With r²SCAN, we obtain for Fe17Mn12 [I-43m, #217] a crystal density of 7.44 g/cm^3, an energy above the lowest-energy combination of other phases of 180 meV atom⁻¹, a cohesive energy (E_coh) of 3.89 eV/atom and a N(EF) of 0.75 per eV per atom.
Calculations on ZnLiKO2 [C2/m, #12] with r²SCAN yield a crystal density of 3.74 g/cm^3, an energy above the lowest-energy combination of other phases of -29 meV atom⁻¹ and a cohesive energy (E_coh) of 3.62 eV/atom.
Calculations on Zn3Te2Se [Imm2, #44] with r2SCAN+rVV10 yield a crystal density of 5.62 g/cm^3, an energy above the lowest-energy combination of other phases of 14 meV atom⁻¹ and a cohesive energy (E_coh) of 2.74 eV/atom.
Calculations on GaZnNi [P63/mmc, #194] with r²SCAN yield a crystal density of 8.44 g/cm^3, an energy above the lowest-energy combination of other phases of 133 meV atom⁻¹, a cohesive energy (E_coh) of 3.18 eV/atom and a N(EF) of 0.22 per eV per atom.
With r²SCAN, we obtain for Al8Fe4Er [I4/mmm, #139] a crystal density of 5.35 g/cm^3, an energy above the lowest-energy combination of other phases of -28 meV atom⁻¹ and a N(EF) of 0.46 per eV per atom.
With r²SCAN, we obtain for YCo2In [Pmma] a crystal density of 7.36 g/cm^3, an energy above the lowest-energy combination of other phases of 21 meV atom⁻¹, a cohesive energy (E_coh) of 4.28 eV/atom and a N(EF) of 0.55 per eV per atom.
Calculations on CsAlSe2O8 [P-3, #147] with r²SCAN yield a crystal density of 3.86 g/cm^3, an energy above the lowest-energy combination of other phases of -48 meV atom⁻¹ and a cohesive energy (E_coh) of 4.18 eV/atom.
With r²SCAN, we obtain for Cu4La3As4O2 [I4/mmm, #139] a crystal density of 7.05 g/cm^3, an energy above the lowest-energy combination of other phases of -14 meV atom⁻¹, a cohesive energy (E_coh) of 4.94 eV/atom and a N(EF) of 0.23 per eV per atom.
With r2SCAN+rVV10, we obtain for γ-In2Se3 [P61, #169] a crystal density of 5.36 g/cm^3, an energy above the lowest-energy combination of other phases of -20 meV atom⁻¹ and a cohesive energy (E_coh) of 3.35 eV/atom. Experiment gives In2Se3 (hexagonal) a density of 5.8 g/cm³ (298 K). Experiment gives In2Se3 (phase not stated) a cohesive energy of 3.05 eV per atom (heats of formation).
With optB86b-vdW, we obtain for TlSe-type In0.5Ga0.5Te a crystal density of 6.14 g/cm^3, an energy above the lowest-energy combination of other phases of 14 meV atom⁻¹ and a N(EF) of 0.09 per eV per atom.
With r²SCAN, we obtain for NbGeAs [P4/nmm] a crystal density of 7.81 g/cm^3, an energy above the lowest-energy combination of other phases of 21 meV atom⁻¹, a cohesive energy (E_coh) of 4.89 eV/atom and a N(EF) of 0.31 per eV per atom.
With r²SCAN, we obtain for RaSc2F8 [C2/m] a crystal density of 5.56 g/cm^3, an energy above the lowest-energy combination of other phases of 13 meV atom⁻¹ and a cohesive energy (E_coh) of 5.70 eV/atom.
Calculations on AgCuCdSiTe4 [I-4] with r2SCAN+rVV10 yield a crystal density of 5.85 g/cm^3, an energy above the lowest-energy combination of other phases of 12 meV atom⁻¹ and a cohesive energy (E_coh) of 3.13 eV/atom.
Calculations on dolomite-type MgSnB2O6 with r²SCAN yield a crystal density of 4.51 g/cm^3, an energy above the lowest-energy combination of other phases of -22 meV atom⁻¹ and a cohesive energy (E_coh) of 5.95 eV/atom.
Calculations on β-In2S3 with r²SCAN yield a crystal density of 4.50 g/cm^3 and a cohesive energy (E_coh) of 3.50 eV/atom. Experiment gives In2S3 (I41/amd) a density of 4.63 g/cm³ and a cohesive energy of 3.45 eV per atom (heats of formation).
Calculations on LiInSe2 [Pna21] with r2SCAN+rVV10 yield a crystal density of 4.47 g/cm^3, an energy above the lowest-energy combination of other phases of -55 meV atom⁻¹ and a cohesive energy (E_coh) of 3.44 eV/atom. Measurements on it find a density of 4.47 g/cm³ (orthorhombic).
With r²SCAN, we obtain for ZnRh3Sc2 [P-3m1, #164] a crystal density of 8.38 g/cm^3, an energy above the lowest-energy combination of other phases of -16 meV atom⁻¹ and a N(EF) of 0.24 per eV per atom.
Calculations on BiSc2Se [P63/mmc, #194] with r2SCAN+rVV10 yield a crystal density of 6.74 g/cm^3, an energy above the lowest-energy combination of other phases of 24 meV atom⁻¹, a cohesive energy (E_coh) of 4.76 eV/atom and a N(EF) of 0.63 per eV per atom.
With vdW-DF-cx, we obtain for RhBiSb [P21/c] a crystal density of 10.37 g/cm^3, an energy above the lowest-energy combination of other phases of 1 meV atom⁻¹ and a N(EF) of 0.12 per eV per atom.
With r²SCAN, we obtain for Fe6CoGe [R-3m] a crystal density of 8.21 g/cm^3, an energy above the lowest-energy combination of other phases of 27 meV atom⁻¹, a cohesive energy (E_coh) of 4.65 eV/atom and a N(EF) of 0.46 per eV per atom.
With r²SCAN, we obtain for CoSb3 [Im-3] a crystal density of 7.59 g/cm^3, an energy above the lowest-energy combination of other phases of -74 meV atom⁻¹ and a cohesive energy (E_coh) of 3.23 eV/atom. Measurements on it find a density of 7.64 g/cm³ (skutterudite).
Calculations on SrBiSe2F [Pmn21] with r2SCAN+rVV10 yield a crystal density of 6.30 g/cm^3, an energy above the lowest-energy combination of other phases of 7 meV atom⁻¹ and a cohesive energy (E_coh) of 4.13 eV/atom.
Calculations on K4ZnF6 [R-3c] with r²SCAN yield a crystal density of 3.08 g/cm^3, an energy above the lowest-energy combination of other phases of 10 meV atom⁻¹ and a cohesive energy (E_coh) of 3.81 eV/atom.
With HSEsol, we obtain for Tb2SeS2 [Pnma] a crystal density of 7.01 g/cm^3 and an energy above the lowest-energy combination of other phases of -10 meV atom⁻¹.
With r²SCAN, we obtain for Sc4P3Se [Cmmm] a crystal density of 3.82 g/cm^3, an energy above the lowest-energy combination of other phases of 8 meV atom⁻¹, a cohesive energy (E_coh) of 5.39 eV/atom and a N(EF) of 0.22 per eV per atom.
With r²SCAN, we obtain for Ta7W5 [P4/mmm] a crystal density of 17.82 g/cm^3, an energy above the lowest-energy combination of other phases of 6 meV atom⁻¹, a cohesive energy (E_coh) of 8.02 eV/atom and a N(EF) of 0.89 per eV per atom.
Calculations on HfCrCuSe4 [Imma, #74] with r²SCAN yield a crystal density of 6.66 g/cm^3, an energy above the lowest-energy combination of other phases of 5 meV atom⁻¹ and a cohesive energy (E_coh) of 4.42 eV/atom.
Calculations on SrB4O7 [Pmn21] with r2SCAN+rVV10 yield a crystal density of 4.05 g/cm^3, an energy above the lowest-energy combination of other phases of -48 meV atom⁻¹ and a cohesive energy (E_coh) of 6.81 eV/atom. Measurements on SrB4O7 (Pmn21) find a density of 4 g/cm³.
Calculations on Sc5N4 [I4/m, #87] with r²SCAN yield a crystal density of 4.05 g/cm^3, an energy above the lowest-energy combination of other phases of 14 meV atom⁻¹, a cohesive energy (E_coh) of 6.30 eV/atom and a N(EF) of 0.22 per eV per atom.
Calculations on LaAg4Ga2 [Cmmm] with r²SCAN yield a crystal density of 8.40 g/cm^3, an energy above the lowest-energy combination of other phases of 36 meV atom⁻¹, a cohesive energy (E_coh) of 3.33 eV/atom and a N(EF) of 0.45 per eV per atom.
With r²SCAN, we obtain for NaClO4 [Pnma, #62] a crystal density of 2.66 g/cm^3, an energy above the lowest-energy combination of other phases of 103 meV atom⁻¹ and a cohesive energy (E_coh) of 2.88 eV/atom. Experiment gives NaClO4 (Cmcm) a cohesive energy of 2.818 eV per atom. Experiment gives NaClO4 (orthorhombic, Cmcm) a density of 2.5 g/cm³ (single crystal).
Calculations on In4Zr3Li [I4/mmm, #139] with PBEsol yield a crystal density of 7.40 g/cm^3, an energy above the lowest-energy combination of other phases of 14 meV atom⁻¹ and a N(EF) of 0.61 per eV per atom.